First-principles data

Crystal & Space group & Case & Theory & Density of states N(E) averaged over approximately E$_{F}$ ± 0.2 eV [states/eV per atom] \\
\hline
rutile WO$_{2}$ & - & - & r²SCAN & 0.242 \\
NiCoSi$_{2}$ & Pmc2$_{1}$ & - & PBEsol & 0.324 \\
Al$_{4}$CuRh & I422 & - & PBE & 0.400 \\
(010) NiPtGe$_{2}$ surface & Pmc2$_{1}$ & 11.9 Å film & LDA & 0.496 \\